Computed values

| Crystal | Space group | System | Theory | Remark | Total spin moment m$_s$ of the cell [μ_B] | Largest local magnetic moment (spin contribution) [μ_B] |
|---|---|---|---|---|---|---|
| Ga4Al2P5As | Pmm2 | neutral Ga-on-P antisite (site 5 of 5), 48-atom cell | PBEsol | doubtful: the moment doesn't fit the electron count, so bands are partly filled on this k-mesh | 0.669 | 0.071 |
| SnSi$_2$Ge$_3$ | P3m1 | Al-on-Sn substitution (site 1 of 2), sublattice concentration 1/8 | LDA | doubtful | 0.006 | 0.000 |
| MoWS$_2$Se$_2$ | P$\bar{6}$m2 | Fe-on-Mo substitution, doped with 25% iron | LDA | - | 2.008 | 1.758 |
| ordered Zr$_{0.5}$Ti$_{0.5}$S$_2$ | P$\bar{3}$m1 | neutral vacant Zr site, 24 atoms per supercell | PBE+D3(BJ) | doubtful: the moment doesn't fit the electron count, so bands are partly filled on this k-mesh | 2.14 | 0.197 |
| ordered CdS$_{0.6}$Se$_{0.4}$ | Cm | As-on-Se substitution (site 1 of 2), sublattice concentration 1/6 | PBEsol | doubtful: the moment doesn't fit the electron count, so bands are partly filled on this k-mesh | 0.556 | 0.095 |
| ordered Hf$_{0.5}$Zr$_{0.5}$S$_2$ | P$\bar{3}$m1 | Sb-on-S substitution (next to 3 Hf), sublattice concentration 1/16 | AM05 | doubtful: the moment doesn't fit the electron count, so bands are partly filled on this k-mesh | 0.544 | 0.152 |
| nitratine (NaNO3) | R-3c | Si substituting for N, 1 in 6 | r²SCAN | - | 1 | 0.223 |
| ZnO | R3m | neutral vacant Zn site, +1% biaxial strain in the (111) plane, 32-atom supercell | PBE | doubtful: the moment doesn't fit the electron count, so bands are partly filled on this k-mesh | 1.59 | 0.198 |
| ordered MgSe$_{0.25}$Te$_{0.75}$ | P3m1 | neutral vacant Mg site (site 3 of 4), biaxial ε$_∥$ = -1%, (0001) plane in the ordered lattice's basis, cell size 32 atoms | LDA | doubtful: the moment doesn't fit the electron count, so bands are partly filled on this k-mesh | 1.186 | 0.173 |
| Li6SbBi | R-3m | Te substituting for Bi, under -0.5% of biaxial strain in the (0001) plane ({111} on the underlying cubic axes), 1 in 4 | PBEsol | doubtful: the moment doesn't fit the electron count, so bands are partly filled on this k-mesh | 0.765 | 0.015 |
| HfSi$_3$O$_8$ | C2/m | N-on-O substitution (site 2 of 3), doped with 12.5% nitrogen | WC | - | 1 | 0.650 |
| ReSTe | I$\bar{4}$m2 | neutral vacant S site, 24 atoms per supercell | revPBE | doubtful | 0.312 | 0.225 |
| TiSiO$_4$ | F$\bar{4}$3m | In-on-Ti substitution, sublattice concentration 1/4 | PBE | - | 1 | 0.133 |
| Mn$_2$SrBaO$_6$ | P6$_3$/mmc | neutral Ba antisite on the Sr site, 40 atoms per supercell | PBEsol | not the ground state | 24 | 2.376 |
| Sb2Te3 | R-3m | neutral Te-on-Sb antisite, under -1% of biaxial strain in the (0001) plane, 35-atom cell | PBE+D3(BJ) | doubtful | 0.047 | 0.005 |
| VOCl | Pmmn | neutral Ar interstitial defect, +1.5% biaxial strain in the (001) plane, 24-atom supercell | rVV10 | - | 16 | 1.535 |
| chalcopyrite MgSiN$_2$ | - | neutral Si antisite on the N site, 32 atoms per supercell | rSCAN | - | 1 | 0.241 |
| MnLiKO$_2$ | C2/m | Fe-on-Mn substitution, sublattice concentration 1/6 | AM05 | doubtful: the moment doesn't fit the electron count, so bands are partly filled on this k-mesh | 28.73 | 4.183 |
| spinel Ga$_2$CdO$_4$ | - | N-on-O substitution, doped with 3.12% nitrogen | PBEsol | - | 0.999 | 0.373 |
| ordered Ga$_{0.75}$Al$_{0.25}$P | P$\bar{4}$m2 | Si-on-P substitution (next to 4 Ga), sublattice concentration 1/16 | r2SCAN+D3(BJ) | doubtful | 0.261 | 0.047 |
| Ga$_3$InSe$_2$S$_2$ | P3m1 | I-on-S substitution (next to 3 In), sublattice concentration 1/8 | LDA | doubtful | 0.000 | 0.000 |
| Na$_2$RbBO$_3$ | Pmmn | Ge-on-B substitution, sublattice concentration 1/4 | RPBE | - | 1 | 0.380 |
| SrHfO3 | Pnma | neutral Hf vacancy, 40-atom cell | r²SCAN | - | 4 | 0.678 |
| ordered AlP$_{0.375}$As$_{0.625}$ | Pm | neutral Al antisite on the As site (site 3 of 5), 32 atoms per supercell | SCAN | doubtful | 0.222 | 0.021 |